First-principles data

We ran PET-OMAD-S (machine-learned potential) on Mo4SiC2P [P-6m2] and found that its bulk modulus is 216 GPa.
We ran DFT-PBEsol on LaSr2LiSe4 [P2/m] and found that its bulk modulus is 45 GPa.
When Cd4BeSSe4 [Imm2] is calculated with DFT-PBEsol, the bulk modulus is 58 GPa.
When YRa2PO6 [Fm-3m] is calculated with BEEF-vdW, the bulk modulus is 142 GPa.
We ran DFT-PBEsol on TaSc6SbO2 [Fm-3m] and found that its bulk modulus is 114 GPa.
When PdTl2F3Br [Amm2] is calculated with DFT-PBEsol, the bulk modulus is 22 GPa.
We ran PET-OMat-S (machine-learned potential) on ordered In0.4Al0.6P0.8As0.2 [R3m] and found that its bulk modulus is 68 GPa.
When Pd2ScSi2 [I4/mmm] is calculated with DFT-PBEsol, the bulk modulus is 150 GPa.
We ran DFT-PBEsol on Mg2TiSn [P4/mmm] and found that its bulk modulus is 73 GPa.
When hexagonal BiK3 [P6_3/mmc] is calculated with DFT-PBEsol, the bulk modulus is 12 GPa.
When ordered In0.5Al0.25Ga0.25Se [C2] is calculated with MACE-MPA-0 (machine-learned potential), the bulk modulus is 16 GPa.
When GaAl2Co3 [P-3m1] is calculated with PET-OMAD-S (machine-learned potential), the bulk modulus is 181 GPa.
We ran DFT (LDA) on Al2NP [R3m] and found that its bulk modulus is 115 GPa.
When ordered Ca2PCl0.5I0.5 [R-3m] is calculated with DFT-HSE06, the bulk modulus is 36 GPa.
When Zn2TaSi [P4/mmm] is calculated with DFT-HSE06, the bulk modulus is 142 GPa.
When InNi2Ag [P6_3/mmc] is calculated with SevenNet-0 (machine-learned potential), the bulk modulus is 112 GPa.
We ran PET-OMAD-S (machine-learned potential) on ordered Ga0.5Al0.5Sb [P2/m] and found that its bulk modulus is 46 GPa.
We ran PET-MAD-S 1.6 (machine-learned potential) on ordered Cd0.5Mg0.5S0.25Te0.75 [P3m1] and found that its bulk modulus is 40 GPa.
We ran DFT-r2SCAN on Nb5Cu [Cmmm] and found that its bulk modulus is 174 GPa.
We ran DFT-PBEsol on ZnCo3 [P-6m2] and found that its bulk modulus is 196 GPa.
We ran DFT-HSE06 on V5Ge [Cmmm] and found that its bulk modulus is 208 GPa.
When PbSnAu2Cu2O4 [C2] is calculated with SevenNet-l3i5 (machine-learned potential), the bulk modulus is 37 GPa.
We ran SevenNet-l3i5 (machine-learned potential) on YInO2 [R-3m] and found that its bulk modulus is 84 GPa.
When Cd7Se6Te [R3m] is calculated with Stillinger-Weber (force field), the bulk modulus is 51 GPa.